PBE0-D3(BJ)//ωB97X-D3(BJ) run on AlH(CH3)I···Al(CH3)I2 product complex formed by gas-phase ligand exchange between AlH(CH3)2 and AlI3, singlet (remark: not checked against measurements) finished: 298 K enthalpy referenced to the isolated reactants = -156.0 kJ mol⁻¹
PBE0-D3(BJ)//ωB97X-D3(BJ) run on reactant complex (RC) of the protolysis ScCl3(g) + CH3OH(g) → Sc(CH3O)Cl2(g) + HCl(g), singlet (remark: not checked against measurements) finished: 298 K enthalpy referenced to the isolated reactants = -133.0 kJ mol⁻¹
r2SCAN-D4//ωB97X-D3(BJ) run on NbCl5···SiCl2 reactant complex on the gas-phase insertion pathway to Nb(SiCl3)Cl4, singlet (remark: not checked against measurements) finished: 298 K enthalpy referenced to the isolated reactants = -46.3 kJ mol⁻¹
PBE0-D3(BJ)//ωB97X-D3(BJ) run on pre-reaction complex in the gas-phase reaction of HfCl4 with cyclo[OSiH2OSiH2OSiH2] to give Hf(OSiH2OSiH2OSiH2Cl)Cl3, singlet; second reactant: a molecular model of a siloxane ring of three Si; surface modeled: silica (remark: not checked against measurements) finished: 298 K enthalpy referenced to the isolated reactants = -45.1 kJ mol⁻¹